Computed values

1. VMg₃N₃ (Cmcm): r2SCAN meta-GGA mean Bader charge (Mg) 1.69 e, mean Bader charge (V) 0.98 e, mean Bader charge (N) -2.02 e